DFT results

Task: estimate the MACE-MPA-0 (machine-learned potential) result for Ba2Cu [I4/mmm] (on the lattice of Ba2Ag).
Answer: lowest zone-centre optic mode frequency (negative when imaginary) 40.37 1/cm